DFT results

In<sub>2</sub>ZnSnN<sub>4</sub> in Pm by HSE06 => computed direct gap E<sub>g</sub>,dir 0.590 eV
LiZnPO<sub>4</sub> in I-4, +1% [100] uniaxial strain, lateral dimensions fixed by DD-r2SCANH => computed direct gap E<sub>g</sub>,dir 9.557 eV
In2STe2 in Imm2 by HSE06 => computed direct gap E<sub>g</sub>,dir 1.907 eV
NaAgS in Cmme by HSE06 => computed direct gap E<sub>g</sub>,dir 3.526 eV